DFT results

Compound  System  Functional  Remark  Result
Cd-substituted SiGe (F-43m, 3.12% Cd occupancy on the Ge site, 7.3×10²⁰ cm⁻³)  neutral dopants arranged periodically in an ordered alloy, fixed undoped r2SCAN cell, without spin-orbit interaction  DFT-r2SCAN  not checked against measurements; one dopant per cell can't show mixed charge states  number of free holes per dopant 2
amorphous In-Ga-Zn-O (In:Ga:Zn = 1:4:1)  O atom (bonded to 4 Ga; to 3 Ga without the defect; 2.71 Å from the defect) at interstitial H (charge -1; as H on metal; nearest metals Ga at 1.5 Å, Ga at 2.6 Å, Ga at 2.6 Å, In at 2.9 Å and Zn at 3.2 Å)  DFT-r2SCAN  not checked against measurements; a learned potential made the glass; usually not the lowest form at this charge; includes a lasting rearrangement of the glass; without the cell's charged background, about 0.2 eV higher per unit of positive charge; with the core hole its sign may differ  initial-state O 1s binding-energy shift (relative to its element's mean in the defect-free film) 0.19 eV; initial-state O 1s binding-energy shift (relative to the same atom without the defect) 0.21 eV